Computed values

* Ge(111), with one H on each top Ge atom, etch step (*Ge)3GeH + HCl(g) → (*Ge)2GeHCl + *GeH (HCl breaking the Ge-Ge back bond), 1.25 nm² cell: RPBE//r²SCAN+rVV10 (remark: r2SCAN+rVV10 missed its lab check on barriers) activation energy Ea with respect to the adsorbed reactant state 1.99 eV, energy of the transition state with respect to the infinitely separated reactants 2.03 eV, reverse activation energy 1.18 eV, overall energy barrier (largest rise from any state to a later one) 2.03 eV
* 2×1-reconstructed Si(100) with both atoms of each dimer terminated by one Cl apiece, reaction B2H6 → B2H5* + H* (opening one of the surface's Si-Si bonds), 1.18 nm² cell: optB88-vdW//r²SCAN+rVV10 (remark: r2SCAN+rVV10 missed its lab check on barriers) reaction barrier from the adsorbed state 2.59 eV, energy of the transition state with respect to the separated reactants 2.34 eV